Calculations on C₃HClTe₃ (P2₁/c) (external pressure of 6 GPa) with HSE06+D3(BJ) (remark: doubtful: the cell isn't fully relaxed) yield a volume of 17.7 Å³ per atom.